DFT results

Crystal & Symmetry & Case & Theory & Remark & Result \\
\hline
Cu₂O(100) with 5.6 bridging OH/nm² (model of native copper oxide) & - & MoF6 adsorbed, 1.43 nm² cell & optB88-vdW//r2SCAN+rVV10 & not checked against measurements; a structure isn't fully relaxed; an electron probably moves on adsorption; the adsorbed molecule is an ion & adsorption energy for molecular (undissociated) adsorption, negative if favorable -1.37 eV \\
gas-phase reaction Si2H6 → SiH(SiH3) + H2 & - & - & PBE0-D3(BJ) & the same calculation in ωB97M-V missed its lab check; the saddle lies below the separated products & ΔH‡ (298 K), one step 201.0 kJ/mol; one-step activation entropy at 298 K and 1 bar 21 J/(mol K) \\
the reaction SiBrCl* → SiCl* + Br* on Si-terminated C49-TiSi2(021) (axes a < c < b) & - & - & RPBE//rev-vdW-DF2 & not checked against measurements & ΔrE for separately adsorbed species -0.63 eV \\
amorphous indium gallium zinc oxide with an atomic ratio of In:Ga:Zn = 1:1:4 & - & O atom (bonded to 1 Ga and 2 Zn; 3.62 Å from the defect) at interstitial H (charge +1; as a hydroxyl; nearest metals Ga at 2.5 Å, Zn at 2.5 Å, Zn at 2.5 Å, Zn at 2.6 Å and Zn at 2.9 Å) & r²SCAN & not checked against measurements; a learned potential made the glass; without the cell's charged background, about 0.2 eV higher per unit of positive charge; with the core hole its sign may differ & O 1s BE shift (initial state only) vs. mean O BE of the defect-free film -0.01 eV; O 1s BE shift (initial state only, same atom, defective minus pristine) 0.29 eV \\
MoPt2-type VNi₂ & - & r2SCAN structure, axes a < b < c & HSE06 & - & (ρ₀λ)_a, constant mean free path 4.25 ×10⁻¹⁶ Ω m²; ρλ along the b axis at constant λ 6.63 ×10⁻¹⁶ Ω m²; ρ₀λ product along c (constant mean free path approximation) 15.0 ×10⁻¹⁶ Ω m²; ρλ product (constant mean free path, from the direction-averaged conductivity) 6.63 ×10⁻¹⁶ Ω m² \\
W(NtBu)2(NMe2)2 adsorbed on bare anatase TiO2(101) & - & coverage 0.52 per nm², intact & r2SCAN+rVV10 & - & minimum N-Ti distance between adsorbate N and surface Ti 2.19 Å; minimum W-O distance between adsorbate W and surface O 2.06 Å; largest W-N bond length change upon adsorption 0.286 Å; largest C-N bond length change upon adsorption 0.037 Å; largest C-H bond length change upon adsorption -0.012 Å \\
amorphous indium gallium zinc oxide with an atomic ratio of In:Ga:Zn = 5:1:3 & - & O atom (bonded to 3 In and 1 Zn at 1.93 to 2.22 Å), defect-free, quenched sample 2 & r2SCAN with semicore states & such values missed their lab check; a learned potential made the glass & C_Q(¹⁷O) 1.20 MHz \\
gaseous CHCl2Br & - & name: bromodichloromethane & r2SCAN-D4//ωB97X-D3(BJ) & not checked against measurements & EA_ad (anion is a loosely bound fragment complex) 1.50 eV; vertical detachment energy (VDE) of the anion as a loosely bound fragment complex 3.47 eV \\
the gas-phase reaction HfCp(NMe2)3 + NH3 → Hf(NH2)(NMe2)3 + CpH & - & - & r2SCAN-D4//PBE0-D3(BJ) & not checked against measurements & enthalpy of reaction at 298 K 79.3 kJ/mol \\
alpha-alumina & R3̄c & Hᵢ-Si_Al complex, charge +1, spin 1/2, about C1 symmetry, nucleus: O with 4 Al at 1.86 to 1.99 Å and 1 H at 2.02 Å, 2.02 Å from the atom with the most spin & r2SCAN on HSE06 geometries & this charge is never the stable one; in a test radical the isotropic part was over 25% off the all-electron value & isotropic ¹⁷O HFCC -45.7 MHz; ¹⁷O dipolar hyperfine coupling T (A∥ = a_iso + 2T) -10.8 MHz \\
C solute at the Σ9(114)[11̄0] STGB in fcc Rh & - & one solute atom per 1.23 nm² & PBEsol & only its sign in r2SCAN was checked against measurements; the fracture surfaces are metastable & Rice-Wang change in work of separation per solute atom, solute at its most stable site on either fracture surface (negative if embrittling) -0.84 eV \\
OH-terminated amorphous InGaZnO₄ (6.9 OH nm⁻²) & - & F atom (in F5W; bonded to W, and to Ga of the surface) of the adsorbed product of the step O-H* + WF6 → O-WF5* + HF, coverage 0.86 per nm² & r2SCAN ΔSCF on r2SCAN+rVV10 geometries & not checked against measurements; one small patch, and a learned potential made the glass; the surface is metastable, as it has a lower form; the product may have lower forms & F 1s binding energy shift relative to F bonded to W in gas-phase WF₆ -2.93 eV; F 1s initial-state shift vs. W-bound F in WF₆(g) -1.80 eV; final-state relaxation contribution to the F 1s chemical shift from fluorine bonded to tungsten in the free WF₆ molecule -1.13 eV \\
gas-phase dissociative electron attachment e⁻ + Pt(acac)2 → Pt(acac) + acac⁻ & - & acac: acetylacetonato & ωB97M-V//ωB97X-D3(BJ) & not checked against measurements & thermochemical threshold Eth(0 K) 2.03 eV \\
NH₂- and NH-covered beta-phase Si₃N₄(0001) (6.0 and 6.0 per nm², respectively) & - & C atom (in C3H7Cl2Si; bonded to 2 H, C and Si) of the adsorbed product of the step N-H* + Si(nPr)Cl3 → N-Si(nPr)Cl2* + HCl, coverage 0.67 per nm² & PBEsol ΔSCF on r2SCAN+rVV10 geometries & not checked against measurements; the product may have lower forms & core-level C 1s binding-energy shift (relative to C bonded to 2 H, C and Si in gaseous Si(nPr)Cl3) -1.95 eV \\
acid dissociation [MoO(O₂)₂(H₂O)₂] ⇌ [MoO(O₂)₂(OH)]⁻ + H₂O + H⁺ in aqueous solution & - & ligand, in any protonation state: peroxide & LC-ωPBE-D3(BJ)/SMD//B3LYP-D4 with no outer waters and a literature proton hydration energy & the same calculation in ωB97M-V/SMD missed its lab check; the method's mean absolute error on like measurements is 4.1 log units & acid dissociation constant (pKa) at 25 °C -2.6 \\
isolated neutral Mn–Nb atom pair & - & lowest electronic state found, relative to the separate atoms & scalar-relativistic LDA & not checked against measurements & interatomic potential energy U(r) at r = 0.6 Å 934.9 eV; interatomic potential energy U(r) at r = 0.7 Å 518.7 eV; interatomic potential energy U(r) at r = 0.8 Å 283.7 eV; interatomic potential energy U(r) at r = 0.9 Å 158.2 eV; interatomic potential energy U(r) at r = 1 Å 88.91 eV; interatomic potential energy U(r) at r = 1.1 Å 48.91 eV \\
single S impurity on a subsurface Ni site 2.0 Å deep in ferromagnetic Ni(111) & - & - & rev-vdW-DF2 & this method missed its lab check on pure metals & energy of substituting sulfur from gaseous H₂S less H₂ for nickel, with the removed atom going to ferromagnetic solid nickel 0.32 eV; E_seg (vs. equivalent site 4.0 Å deep, negative when this site is preferred) 0.03 eV \\
hydroxylated (001) surface of monoclinic HfO₂ with 7.6 bridging OH groups per nm² & - & band of the O-H stretch of hydrogen-bonded OH bonded to two Hf (3 modes per cell) at the reacting site before the step O-H* + HfCl4 → O-HfCl3* + HCl, 1.1 nm² cell & r2SCAN+rVV10 & such values missed their lab check in r2SCAN+rVV10 & harmonic vibrational frequency (intensity-weighted average) 3441 cm⁻¹; harmonic freq. (deuterated, H → D) 2505 cm⁻¹ \\
isolated neutral Al–Ru atom pair & - & lowest electronic state found, head-on collision, by centre-of-mass energy & scalar-relativistic LDA & not checked against measurements & distance of closest approach at 1 eV 1.632 Å; distance of closest approach at 3 eV 1.565 Å; distance of closest approach at 10 eV 1.423 Å; distance of closest approach at 30 eV 1.227 Å; distance of closest approach at 100 eV 0.981 Å; distance of closest approach at 300 eV 0.745 Å \\
gas-phase dissociative ionization e⁻ + BCl2(acac) → BCl(acac)⁺ + Cl + 2 e⁻ & - & acac: acetylacetonato & PBE0-D3(BJ)//ωB97X-D3(BJ) & not checked against measurements & thermochemical threshold Eth(0 K) 9.47 eV \\
(101) surface of α-cristobalite SiO₂ with a single-silanol density of 4.9 nm⁻² & - & O atom (in a molecule with no bond to the surface; bonded to C; accepting 2 H bonds from O) of intact adsorbed tBuCOOH, coverage 0.61 per nm² & PBEsol ΔSCF on r2SCAN+rVV10 geometries & its lab check passed, but had no case like this & O 1s binding energy (referenced to the vacuum level of the adsorbate-free surface, calibrated to one measured line) 538.05 eV; ΔEB(O 1s) relative to the substrate line 0.11 eV \\
gaseous GeCl4(NH3) & - & name: amminetetrachlorogermanium & ωB97X-D3(BJ) & - & Hirshfeld charge on Ge 0.40 e; lowest net atomic charge on Cl from Hirshfeld population analysis -0.20 e; highest net charge on an individual chlorine atom from Hirshfeld population analysis -0.15 e; sum of Hirshfeld atomic charges over the NH3 ligand 0.26 e \\
amorphous indium gallium zinc oxide with an atomic ratio of In:Ga:Zn = 4:2:3 & - & In atom (bonded to 6 O; 2.70 Å from the defect) at interstitial H (charge -1; as H on metal; nearest metals Ga at 1.6 Å, Zn at 2.0 Å, In at 2.7 Å, Zn at 3.0 Å and Zn at 3.3 Å) & r²SCAN & such values missed their lab check, which had only other elements; a learned potential made the glass; usually not the lowest form at this charge & C_Q (e²qQ/h) of ¹¹⁵In 227 MHz; EFG asymmetry parameter η 0.78 \\
Mo(110), with half a layer of O in threefold hollows (2×1) & - & etch step HF(g) → F (on 2 Mo) + H (on 1 O) (HF splitting its H-F bond, starting over Mo and O), 1.12 nm² cell & r2SCAN+rVV10 & not checked against measurements & E(TS) − E(adsorbed state) 0.02 eV; transition-state energy relative to the separated reactants -0.49 eV; reverse barrier 0.59 eV \\
polar o-ZrO₂ with 6.25% of the cations replaced by Ce & - & clamped to the polar phase's (111) plane at -1% biaxial strain, in its own lowest orientation, one quasi-random Zr30Ce2O64 cell & PBEsol & not checked against measurements & total energy relative to the ferroelectric orthorhombic (Pca2_1) film 0.0 meV per formula unit \\
amorphous oxide of In and Zn in the atomic ratio 1:5 & - & O atom (bonded to 1 In and 3 Zn; 3.65 Å from the defect) at interstitial H (charge -1; as a hydroxyl; nearest metals In at 2.3 Å, Zn at 2.4 Å, Zn at 2.5 Å, Zn at 2.5 Å and Zn at 2.6 Å) & HSE06 on r2SCAN geometries & such values missed their lab check; a learned potential made the glass; metals trap two of the electrons, and in HSE06 such forms are almost never as stable as charge +1 & C_Q(¹⁷O) -2.54 MHz \\
c-C(CH₂CH₃)(O)CCHCHCH/Ru(101̄5) & - & - & RPBE//rev-vdW-DF2 & the same calculation in rev-vdW-DF2 missed its lab check & formation energy taking CH₄(g), H₂O(g) and H₂(g) as reference states 8.59 eV \\
4H-silicon carbide & P6₃mc & point defect Wᵢ, 4H polytype, charge +1, spin 1/2, about C3v symmetry, nucleus: Si with 4 C at 1.83 to 1.88 Å, 3.99 Å from the atom with the most spin, mean of 3 alike & PBEsol on HSE06 geometries & - & net unpaired spin inside the atomic Voronoi polyhedron 0.008 electrons \\
vapor-phase elimination of atomic S from NbS₂ to give NbS & - & - & B2GP-PLYP-D3(BJ)//ωB97X-D3(BJ) & not checked against measurements & bond cleavage energy at 0 K 5.20 eV \\
amorphous indium gallium zinc oxide with an atomic ratio of In:Ga:Zn = 3:1:2 & - & In atom (bonded to 6 O; 3.43 Å from the defect) at interstitial H (charge -1; as H on metal; nearest metals Ga at 1.8 Å, In at 1.8 Å, Zn at 2.9 Å, In at 3.0 Å and In at 3.3 Å) & r²SCAN & not checked against measurements; a learned potential made the glass; usually not the lowest form at this charge; without the cell's charged background, about 0.2 eV higher per unit of positive charge; with the core hole its sign may differ & In 1s BE shift (initial state only) vs. mean In BE of the defect-free film -0.38 eV; In 1s BE shift (initial state only, same atom, defective minus pristine) -0.32 eV \\
Pca2₁ Hf₀.₅Zr₀.₅O₂ with 12.5% In on cation sites, compensated by vacancies on 3.12% of O sites & - & stress-free, one quasi-random Hf14Zr14In4O62 cell, single domain, axis 1 the long one and 3 along the polarization as counted from fluorite & LDA & not checked against measurements; the polar phase is strongly distorted & piezoelectric coefficient d31 3.8 pm/V; piezoelectric coefficient d32 -4.4 pm/V; piezoelectric coefficient d15 8.4 pm/V; piezoelectric coefficient d24 19.6 pm/V \\
V_O with added N near the a-Al₂O₃/a-InGaZnO₄ interface & - & 2.0 Å into the amorphous Al2O3 from interface 2 & HISS & one site in one model; not checked against measurements & nitrogen binding energy (positive when bound, relative to the free atom) for a charge-conserving reaction at q = 0 5.69 eV \\